Calculated properties

Within r2SCAN on HSE06 geometries, Fe substituting for Ga (Fe_Ga) in monoclinic gallium sesquioxide (charge 0, spin 5/2, on the Ga site with 6 O at a mean 2.00 Å, about Cs symmetry, nucleus: Ga with 4 O at 1.83 to 1.86 Å, 3.3 Å from the atom with the most spin, mean of 2 alike) (remark: the isotropic part lacks core polarization; in a test radical the isotropic part was over 25% off the all-electron value) is found to have a Fermi contact term for ⁶⁹Ga of 6.45 MHz and a Ga-69 dipolar hyperfine constant A_dip (A∥ = A_iso + 2A_dip) of 0.78 MHz.

Within PBEsol on HSE06 geometries, a vacancy of Ga next to interstitial H in wurtzite GaN [P63mc] (charge 0, spin 1, about Cs symmetry, nucleus: Ga with 4 N at 1.93 to 1.94 Å, 1.94 Å from the atom with the most spin, mean of 2 alike) (remark: the isotropic part lacks core polarization) is found to have a Fermi contact term for ⁶⁹Ga of -38.9 MHz and a Ga-69 dipolar hyperfine constant A_dip (A∥ = A_iso + 2A_dip) of 1.78 MHz.

Within hybrid DFT (HSE06), a F–H defect pair (F_i–H_i) in indium gallium zinc oxide (InGaZnO4) [P2/m] (Ga and Zn ordered in rows, charge +1, spin 1/2, about C1 symmetry, nucleus: Ga with 5 O at 1.88 to 2.07 Å, 1.91 Å from the atom with the most spin) (remark: a lower, rearranged state exists; the isotropic part lacks core polarization) is found to have a Fermi contact term for ⁶⁹Ga of -99.6 MHz and a Ga-69 dipolar hyperfine constant A_dip (A∥ = A_iso + 2A_dip) of -2.70 MHz.

Antisite Ga on the As sublattice (Ga_As) in zincblende gallium monoarsenide [F-43m] (charge -1, spin 1/2, about C3v symmetry, nucleus: Ga with 1 Ga at 2.39 Å and 3 As at 2.46 to 2.50 Å, 2.39 Å from the atom with the most spin, mean of 3 alike) was studied in DD-PBE0 on HSE06 geometries (remark: rough, as it's sensitive to the k-mesh; the isotropic part lacks core polarization), where its Fermi contact term for ⁶⁹Ga equals 22.9 MHz and its Ga-69 dipolar hyperfine constant A_dip (A∥ = A_iso + 2A_dip) equals 5.92 MHz.